Crystal & Space group & System & Functional & Result \\
\hline
Ge1 O4 Si1 & P321, #150 & - & DFT (PBE) & conduction-band effective mass 0.57 m0 \\
hcp Cu & P63/mmc & +2% biaxial strain in the (11-20) plane & WC & mean density of states in a window of roughly ±0.2 eV centred on E_F 0.325 states/eV per atom; Fermi-surface average of v_F 9.700 10⁵ m/s \\
η-Cu₂In & - & - & MACE-MPA-0 (machine-learned potential) & volume 16 Å³ per atom \\
Zr₂CSn MAX phase & - & - & PET-MAD-S 1.6 (machine-learned potential) & volume 18 Å³ per atom \\
Mo1 S3 Te1 W1 & P3m1, #156 & -3% biaxial strain in the (0001) plane & PBE+D3(BJ) & cell parameter a 3.135 Å; c-axis lattice parameter 12.58 Å; ρ 7.808 g/cm3; ⟨d_NN⟩ 2.444 Å; minimum first-shell coordination distance d_min of Te 2.699 Å; distance from tellurium to the furthest atom in its first coordination sphere 2.699 Å \\
Co3 Cu3 Ni4 & P4mm, #99 & - & DFT (PBE) & magnetic moment per atom 0.7 μB/atom \\
Ba1 Ca1 O6 Ti2 & Pm, #6 & at 4 GPa & PW91 & conduction-band effective mass 0.67 m0 \\
O6 Pb1 Y2 Zr1 & R32, #155 & - & MACE-MPA-0 (machine-learned potential) & formation energy per atom -2.9 eV/atom \\
C1 Ge1 Si4 Sn2 & Cm, #8 & -0.75% biaxial strain in the (001) plane & DFT-LDA & mean density of states in a window of roughly ±0.2 eV centred on E_F 0.097 states/eV per atom; strain energy per atom 1.234 meV/atom; half-trace of the in-plane stress tensor (compression negative) -1.253 GPa \\
Ge1 Si2 Sn1 & P-6m2, #187 & - & r2SCAN meta-GGA & volume 24 Å³ per atom \\
Mg2 O8 Si1 Sn2 & C2/m, #12 & - & rigid-ion Morse (force field) & lowest zone-center optical phonon frequency (negative if imaginary) -269.1 1/cm \\
Al3 Ga1 O6 & R3, #146 & +1% uniaxial strain along [0001] & PET-MAD-S 1.6 (machine-learned potential) & strain energy per atom 1.125 meV/atom; tension-positive uniaxial stress 3.985 GPa \\